DFT results

Y2BiSb in P4/mmm, No. 123; AM05 (remark: doubtful: it includes the strain energy of another functional's geometry); enthalpy of mixing ΔH_mix from the Fm-3m end members YBi and YSb 4.900 meV per atom